First-principles data

compound, space group, functional, V/N [A^3/atom]
Nb₈Mn₃Fe₅, Pm-3m, SevenNet-l3i5 (machine-learned potential), 14.4
Rb₃AsS₄, I-43m, MACE-MPA-0+D3(BJ) (machine-learned potential), 31.2
RbLiZnSe₂, I-4m2, r2SCAN, 24.4
Ta3Nb5, Im-3m, HSE06, 18.0
ordered Ba₀.₅Sr₀.₅MgIn₃, C222, MS0, 28.5
Ca₂SF₂, I4/mmm, r2SCAN, 16.5
PtRh3Al4, Im-3m, r2SCAN, 13.5
K2BF6, Cm, r2SCAN, 14.6